Computed values

Crystal, System, Functional, Remark, Result
gas-phase reaction InMe2Cl + H2O → InMeCl(OH) + CH4, -, transition-state theory on r2SCAN-D4//PBE0-D3(BJ), not checked against measurements; the barrier from the reactants' complex may be much higher, log10 of the rate per molecule in s⁻¹ under 100 Pa of the co-reactant (200 °C) -1.6; log10 of the rate per molecule in s⁻¹ under 100 Pa of the co-reactant (300 °C) -0.7; log10 of the rate per molecule in s⁻¹ under 100 Pa of the co-reactant (400 °C) -0.2
the gas-phase dissociation AlClBr → AlBr + Cl, -, r2SCAN-D4//ωB97X-D3(BJ), not checked against measurements, bond dissociation energy at 0 K 3.35 eV
pristine ruthenium (0001) substrate, "surface Ru atom (bonded to 9 Ru, and to C of the adsorbate; 0.2 Å above the adsorbate-free surface's top heavy atom) beside intact adsorbed 1,3-dimethylimidazol-2-ylidene, θ = 0.99 nm⁻²", r2SCAN ΔSCF on r2SCAN+rVV10 geometries, "its lab check passed, but had no case like this", "core-level Ru 3d5/2 binding energy (from the Fermi level, calibrated to one measured line) 279.85 eV; core-level Ru 3d5/2 binding-energy shift (relative to the substrate's own line) -0.15 eV; initial-state part of the Ru 3d5/2 shift (relative to the substrate's own line) -0.10 eV; final-state (screening) part of the Ru 3d5/2 shift (relative to the substrate's own line) -0.05 eV"
aqueous-phase silicon–nitrogen bond hydrolysis assisted by NH₃ in silicon nitride modeled as the Si(NH₂)₂F-NHSiH₃ cluster, "explicit solvation by 3 further H2O, 1 mol dm⁻³ etchant, by an associative mechanism", r2SCAN-D4/SMD//B3LYP-D4, this method missed its lab check, "Gibbs energy of the fourth intermediate relative to the separated reactants (adduct, 25 °C) 4.0 kJ/mol; Gibbs energy of the fifth transition state relative to the separated reactants (Si-N breaks, 25 °C) 17.9 kJ/mol; Gibbs energy of the product complex relative to the separated reactants (25 °C) -49.1 kJ/mol"
"slab model of the tetragonal HfO₂ (101) surface (P42/nmc, free-standing, 5 cation layers)", "reference cell for hkl: 3.6 × 3.6 × 5.2 Å, adsorbate loading per face: 2 H₂O per 45 Å²", one-shot HSE06 on r2SCAN+rVV10 orbitals and geometries, not checked against measurements; it may have no barrier to the lower form; sensitive to the arrangement of H; only metastable; the k-mesh can miss a band edge, ionisation energy (mean of both faces) 7.70 eV; electron affinity (mean of both faces) 1.60 eV; calculated band gap (counting any surface states) 6.10 eV
"Mg-Zr co-doped h-BN-like AlN (16.7% Mg, 16.7% Zr of cation sites), constrained to be planar", "unstressed, disorder represented by a single Al₃₂Mg₈Zr₈N₄₈ quasirandom cell", HSE06 on r2SCAN+rVV10 geometries, this method missed its lab check, calculated band gap (counting any defect levels) 1.95 eV
Ga₂O₃ in the amorphous state, "Ga atom (bonded to 5 O at 1.87 to 1.96 Å) (the lower in coupling of 2 such), defect-free quenched configuration #3", LAK on r2SCAN geometries, such values missed their lab check; a learned potential made the glass, quadrupole coupling C_Q of ⁷¹Ga -11.6 MHz
a free-standing (001) film of 6 cation layers cut from monoclinic (P21/c) ZrO2, "at -3% biaxial strain, bare", one-shot HSE06 on r2SCAN+rVV10 orbitals and geometries, not checked against measurements; the k-mesh can miss a band edge, "electron affinity (from the bulk band edge, mean of both faces) 3.03 eV"